DFT results

CrMnS$_4$Tl$_2$ in No. 70 / r2SCAN + SOC / orbital moments (spins along b, Mn): 0.008 μB / orbital moments (spins along b, Cr): -0.011 μB / orbital moments (spins along c, Mn): 0.010 μB
CoMn$_5$V$_6$ in No. 71 / r2SCAN + SOC / orbital moments (spins along b, Co): 0.020 μB